| compound | symmetry | system | theory | remark | result | observed |
|---|---|---|---|---|---|---|
| FeSi2 | P42/mnm | - | PBEsol | - | B0 151 GPa | FeSi2 (Cmce): bulk modulus = 243.5 GPa |
| ordered SnAs0.8P0.2 | I4/mmm | - | PBEsol | - | B0 75 GPa | - |
| GaN | - | (110) film, about 8 Å thick, with Sc for the outermost Ga | HSE06 | - | theoretical lowest direct band-gap energy E_dir 1.544 eV | - |
| BiAsSe3 | R3m | - | optB88-vdW | - | ΔEf -0.23 eV atom⁻¹ | - |
| Zn2SnMgO4 | Pmm2 | neutral tin vacancy defect, 32 atoms per supercell | HSE06+D3(BJ) | doubtful | total magnetic moment per cell 1.997 μB | - |
| Al4B3As7 | Imm2 | Sn substituting for B (site 2 of 2), 1 in 6 | r2SCAN+D3(BJ)-ATM | - | theoretical widest DOS gap near the Fermi level EF 0.918 eV; theoretical HOMO-LUMO energy gap ΔEHL 0.000 eV | - |
| SrCaMgP2 | Cmc21 | - | PBEsol | - | V/N 24.2 Å³/atom | - |
| AlCo2Si2 | P-3m1 | substitutional zinc on the cobalt site, 1 out of 12 | HSE06 | - | near-Fermi-level density of states (DOS, window half-width ≈ 0.4 eV) 0.158 states/eV per atom | - |
| ordered Zr0.5Ti0.5Fe | P4/mmm | - | PBEsol | - | B0 188 GPa | - |
| PdTa | P4/nmm | substitutional molybdenum on the tantalum site, 1 out of 16 | r²SCAN | - | near-Fermi-level density of states (DOS, window half-width ≈ 0.4 eV) 0.619 states/eV per atom | - |
| MgSr5 | P-62m | (10-10) surface plane, film thickness 18.2 Å | HSE06 | doubtful: it includes the strain energy of another functional's geometry | specific surface energy 0.36 J m-2 | - |
| GaIrFeTi | F-43m | (110) surface plane, film thickness 6.3 Å | MACE-MPA-0 (machine-learned potential) | - | specific surface energy 1.91 J m-2 | - |
| Sn3Si5 | P3m1 | neutral Sn vacancy (next to 1 Si and 3 Sn), 32-atom cell, Sn-rich | LDA | doubtful: it includes the strain energy of another functional's geometry | defect formation enthalpy ΔHf 0.96 eV | - |
| TaS2 | R-3m | substitutional oxygen on the sulfur site, 5.56% O doping | HSE06+D3(BJ) | doubtful: a reported test of magnetic order or of stability may not show what is said of it | near-Fermi-level density of states (DOS, window half-width ≈ 0.4 eV) 0.261 states/eV per atom | - |
| PdLa2Si3 | P6/mmm | neutral native lanthanum interstitial, supercell size: 24 atoms, reference: pure elements | r2SCAN+SOC | - | defect formation enthalpy ΔHf 4.23 eV | - |
| Cd3Zr | Pm-3m | (111) surface plane, film thickness 7.5 Å | HSE03 | - | theoretical electronic band gap 0.00 eV | - |
| Bi2NiCs2 | Cmcm | - | r²SCAN | - | ΔEf -0.33 eV atom⁻¹ | - |
| Zn2TlRbSb2 | P-3m1 | - | MACE-MPA-0 (machine-learned potential) | - | C44 12.53 GPa; isotropic Poisson ratio (VRH) 0.269; polycrystalline longitudinal sound velocity 2.936 km/s; vt (polycrystal) 1.651 km/s; Debye characteristic temperature from elastic data 171.0 K | - |
| AlRbSbH | R3m | (11-20) surface plane, film thickness 8.7 Å | sX-LDA | - | VBM depth below vacuum 3.99 eV | - |
| C15 Co2Ti | - | substitutional aluminum on the cobalt site, 1 out of 16 | HSE06 | - | near-Fermi-level density of states (DOS, window half-width ≈ 0.4 eV) 0.841 states/eV per atom | - |
| SnMg4Te5 | Imm2 | - | r2SCAN+rVV10 | doubtful: it includes the strain energy of another functional's geometry | ΔEf -0.79 eV atom⁻¹ | - |
| Ga5As3Te3 | Pmm2 | - | vdW-DF2 | - | near-Fermi-level density of states (DOS, window half-width ≈ 0.4 eV) 0.078 states/eV per atom | - |
| Sb2OS2 | Cmc21 | (100) surface, 3.9 Å film | HISS+SOC | doubtful: the cells may differ in a second way, such as a distortion that only some of them made, so their differences needn't come from the stated change | theoretical electronic band gap 2.35 eV | - |
| SrGa2S4 | Cccm | - | HSEsol | - | theoretical widest DOS gap near the Fermi level EF 3.778 eV; theoretical HOMO-LUMO energy gap ΔEHL 3.778 eV | SrGa2S4 (orthorhombic, Fddd): band gap = 4.4 eV |